Simulation summary

HSE06 on r²SCAN geometries gives an O atom (bonded to 2 In and 1 Ga; 3.22 Å from the defect) at an O vacancy (charge 0; the missing O was bonded to 2 In and 1 Ga; nearest metals Ga at 1.7 Å, In at 1.9 Å, In at 2.7 Å, In at 3.5 Å and In at 3.6 Å) in a-InGaZnO4 (remark: such values missed their lab check; a learned potential made the glass) a ¹⁷O quadrupolar coupling constant C_Q of 5.79 MHz.